{"compound": "superlattice of alternating (111) layers of rock-salt MgO and BeO", "system": "repeating sequence of 2 then 1 cation planes, unstressed cell", "method": "HSE06 on r2SCAN+rVV10 geometries", "remark": "not checked against measurements; the rock-salt cell is probably only metastable; the rock-salt cell is far from its ideal form", "energy with respect to 0.667 rock-salt MgO + 0.333 wurtzite BeO [meV per formula unit]": 339.1}